Simulation summary

r2SCAN predicts that Sr-Nb co-doped m-HfO2 (P21/c), 3.12 cat% Sr and 6.25 cat% Nb (no applied stress, one SQS realization with cell contents Hf29Nb2SrO64) (remark: not checked against measurements) has a calculated VBM–CBM gap (counting any defect levels) of 3.4 eV.